{"compound": "Rb2PtC2", "space_group": "P-3m1", "system": "at 600 K", "method": "r²SCAN", "cubic forces at classical thermal displacements percent of harmonic": 25, "four phonon percent of heat carrying phonons scattering": 30, "tunnelling percent of conductivity": 7}
{"compound": "Ni3(AsO4)2", "space_group": "Cmce", "system": "at 600 K", "method": "r2SCAN+U", "lattice thermal conductivity within one 100 nm grain (a) [W/(m K)]": 5.1, "lattice thermal conductivity within one 100 nm grain (b) [W/(m K)]": 4.2, "lattice thermal conductivity within one 100 nm grain (c) [W/(m K)]": 5.3}
{"compound": "Mg2Te2O7", "space_group": "Cm", "method": "HSE", "electronic permittivity": 3.36, "refractive index": 1.83, "birefringence": 0.211, "reflectance below the gap": 0.086, "electronic polarisability [Å³ per formula unit]": 15.2}
{"compound": "TlIn3S5", "space_group": "C2/m", "system": "electrons", "method": "HSE06 with spin–orbit coupling", "Seebeck coefficient at 900 K (doping 1e+18 per cm³) [μV/K]": -692, "Seebeck coefficient at 900 K (doping 1e+19 per cm³) [μV/K]": -494, "Seebeck coefficient at 900 K (doping 1e+20 per cm³) [μV/K]": -300, "Seebeck coefficient at 900 K (doping 1e+21 per cm³) [μV/K]": -128}